## monoclinic CdCu2SiTeS3 (Cm, monoclinic)
DFT (r2SCAN) results
strongest Raman line: 322 cm-1
strongest Raman line percent of area: 32
strongest Raman line efficiency: 3200 ×10⁻⁹ per cm per sr
total Raman efficiency: 9900 ×10⁻⁹ per cm per sr
mean electronic permittivity: 7.74